Within vdW-DF2, the Ni(CO)<sub>4</sub>/NiAl(110) adsorption system with a bare substrate (adsorbed without dissociation, 1.08/nm²) (remark: partly dissociated, with a bond stretched by over 18%; at best metastable, as a reacted form is lower in r2SCAN+rVV10) is found to have a length of the shortest adsorbate-to-surface C-Ni bond of 1.84 Å.